aqueous equilibrium [NiCl3(H2O)3]⁻ ⇌ [NiCl3(OH)(H2O)]²⁻ + H2O + H⁺ by PBE0-D3(BJ)/SMD//B3LYP-D4 with no outer waters and a literature proton hydration energy (remark: the same calculation in ωB97M-V/SMD missed its lab check; the method's mean absolute error on like measurements is 4.1 log units; a species may have a lower form) -> acid ionization constant (pK_a) at 25 °C 17.0
tetragonal P42/nmc HfO<sub>2</sub> co-doped with Nb on 12.5% of cation sites and N on 6.25% of anion sites, fully relaxed Hf<sub>28</sub>Nb<sub>4</sub>O<sub>60</sub>N<sub>4</sub> supercell, one special quasi-random structure by r2SCAN+rVV10 (remark: the tetragonal cell is distorted, and is tetragonal only on average) -> Born effective charge Z* of Nb (average) 5.89 e, Born effective charge Z* of Hf (average) 5.34 e, Born effective charge Z* of O (average) -2.67 e, Born effective charge Z* of N (average) -3.13 e
an isolated pair of neutral Mn and Br atoms, lowest electronic state found, classical scattering by the repulsive part of the potential, by centre-of-mass energy by scalar-relativistic r2SCAN (remark: not checked against measurements) -> elastic momentum-transfer cross section Q<sub>m</sub> at 100 eV 3.85 Å², elastic momentum-transfer cross section Q<sub>m</sub> at 300 eV 2.38 Å², elastic momentum-transfer cross section Q<sub>m</sub> at 1000 eV 1.26 Å², elastic momentum-transfer cross section Q<sub>m</sub> at 3000 eV 0.623 Å²
the reaction O2* → 2 O* on Ru(0001) precovered with 1.9 (Cp) per nm², 1.59 nm² cell by harmonic transition-state theory on rev-vdW-DF2 (remark: this method missed its lab check on clean surfaces' barriers; an adsorbed state may be short-lived; the saddle is mainly another motion than the bond's breaking) -> log₁₀ of the forward rate constant k<sub>f</sub> (s⁻¹) at 200 °C 10.5, log₁₀ of the forward rate constant k<sub>f</sub> (s⁻¹) at 300 °C 10.8, log₁₀ of the forward rate constant k<sub>f</sub> (s⁻¹) at 400 °C 11.1
bare amorphous InGaZnO<sub>4</sub> substrate, Zn atom (in CH3Zn; bonded to C, and to 2 O of the surface) of reacted ZnMe2 (split into CH3Zn (on O) and CH3 (on In)), coverage 0.86 × 10¹⁴ cm⁻² by r2SCAN ΔSCF on r2SCAN+rVV10 geometries (remark: its lab check passed, but had no case like this; one small patch, and a learned potential made the glass; its calibration, in a metal, may not carry over; other products may be lower) -> binding energy E<sub>b</sub> of the zinc 2p3/2 level with respect to the vacuum level of the surface without adsorbates (calibrated to one measured line) 1027.33 eV
Y on Mo's site in free-standing monolayer 2H-MoSe2 by HSE06 (remark: not checked against measurements) -> E<sub>f</sub>(q = 0), μ_Y = μ(hcp Y), μ_Mo = μ(bcc Mo) 0.46 eV
substrate-free HfO<sub>2</sub> film 8 cation layers thick, cut parallel to the (100) plane of the tetragonal P42/nmc crystal, indices w.r.t. 3.6×3.6×5.2 Å cell, O swapped for 2 F on both sides, 1× per side per 37 Å² by r2SCAN+rVV10 (remark: not checked against measurements; it may have no barrier to the lower form; only metastable) -> interlayer spacing between cation layers 7 and 8 (numbered from the surface with the higher vacuum level) 1.433 Å
F on O's site in amorphous In-Zn oxide (In:Zn = 1:2), at an O site originally bonded to Zn at 1.88 Å, In at 2.03 Å, In at 2.05 Å by r²SCAN (remark: a learned potential made the glass; not checked against measurements; one site in one model) -> reaction energy for filling the oxygen vacancy with ½F<sub>2</sub> (charge state 0 → +1, Fermi level at the CBM, negative if favorable) -4.14 eV, reaction energy for filling the oxygen vacancy with ½F<sub>2</sub> (charge state +2 → +1, Fermi level at the CBM, negative if favorable) -4.79 eV
H<sub>2</sub>O(ads) → OH(ads) + H(ads) on Rh(111) at an O precoverage of 7.9 nm⁻², A = 1.01 nm² by RPBE//rev-vdW-DF2 (remark: the barrier may be too high, as the path starts above the reactants' lowest state; the layer rearranges into a higher form than its reference, and a lower one may exist; the search may have missed a lower arrangement of the layer) -> E<sub>TS</sub> − E(gas-phase reactant) 2.15 eV, coverage-induced shift of the transition-state energy from its clean-surface value, both relative to the gas phase 1.22 eV
dissociation of adsorbed CH<sub>3</sub>CCCCH<sub>3</sub> into adsorbed CH<sub>3</sub>CCCCH<sub>2</sub> and H on the Co/Si-terminated CoSi<sub>2</sub>(110) surface by harmonic transition-state theory on r2SCAN+rVV10//rev-vdW-DF2 (remark: the same calculation in rev-vdW-DF2 missed its lab check on barriers) -> log₁₀ of the forward rate constant k<sub>f</sub> (s⁻¹) at 200 °C 9.2, log₁₀ of the forward rate constant k<sub>f</sub> (s⁻¹) at 300 °C 9.6, log₁₀ of the forward rate constant k<sub>f</sub> (s⁻¹) at 400 °C 10.0, common logarithm of the rate constant of the back reaction in s⁻¹ per site, at 300 °C and unit coverages 8.8
gas-phase dissociation Mo(allyl)(CO)⁻ → Mo(CO)⁻ + allyl by ωB97M-V//ωB97X-D3(BJ) (remark: not checked against measurements; a ground state's spin is unsure; spin-contaminated) -> dissociation energy at 0 K 2.87 eV
the gas-phase dissociation Hf(NMe2)3(OiPr) → Hf(NMe2)3 + OiPr by r2SCAN-D4//ωB97X-D3(BJ) (remark: not checked against measurements) -> bond dissociation energy D_0 5.14 eV